Calculated properties

Within r2SCAN, a nearest-neighbor F(O)–V(Ge) pair in rutile germania (P4_2/mnm) (q = -3) (remark: such values missed their lab check) is found to have a Ge 2p EB(defective) − EB(pristine) in the initial-state picture for an atom 4.3 Å from the defect centre of -1.16 eV. F(i) in zinc-blende Si0.5Ge0.5 (ordered alloy, q = -1) was studied in r2SCAN (remark: such values missed their lab check; one k-point can split like atoms by about 0.3 eV), where its initial-state Ge 2p core-level binding-energy shift relative to the perfect crystal, averaged over 3 atoms 2.7 Å from the defect center equals -0.52 eV, its initial-state Ge 2p core-level binding-energy shift relative to the perfect crystal, averaged over 3 atoms 2.9 Å from the defect center equals -0.29 eV, its Ge 2p EB(defective) − EB(pristine) in the initial-state picture for an atom 4.4 Å from the defect centre equals -0.52 eV and its initial-state Ge 2p core-level binding-energy shift relative to the perfect crystal, averaged over 3 atoms 4.9 Å from the defect center equals -0.33 eV. Y on Ge's site in diamond-cubic Ge (Fd-3m) (at the measured lattice, charge +1) was studied in r2SCAN (remark: such values missed their lab check; one k-point can split like atoms by about 0.3 eV), where its initial-state Ge 2p core-level binding-energy shift relative to the perfect crystal, averaged over 3 atoms 4.5 Å from the defect center equals 0.13 eV.